Crystal & Space group & Case & Method & Density of states N(E) averaged over approximately EF ± 0.2 eV [states/eV per atom] & Spin polarization near EF [%] & Largest atomic spin magnetic moment [μB] \\
\hline
rhombohedral MnIr₂Al₄ (0001) & #166 & 20.1 Å thick film & DFT-PBEsol & 0.437 & -38.91 & 3.056 \\